r2SCAN predicts that the Mössbauer signal from 193Ir nuclei in magnesium cobalt iridium phosphide Mg2CoIrP2 [Ibam] has a quadrupole splitting ΔE_Q of Ir of -0.29 mm/s, an iridium electric field gradient (V_zz) of -1.66 ×10²¹ V/m² and an iridium electric field gradient (EFG) asymmetry parameter of 0.93.
r²SCAN + spin-orbit coupling gives intermetallic Ti4CoNi3 [Pmma] an orbital moment per Co atom (M ∥ c) of 0.048 Bohr magnetons.
r²SCAN+rVV10 shifted to the HSE06 gap predicts that the bismuth tin selenide Bi2Sn3Se6 [R-3m] has an absorption threshold for vertical transitions at α = 10 μm⁻¹ of 1.24 eV.
r²SCAN with HSE06 band edges predicts that a chlorine-on-oxygen substitution (Cl_O) in scheelite LuNbO4 [I41/a] (in the growth regime where the defect forms most readily) has a formation energy for E_F in the middle of the band gap of 1.15 eV.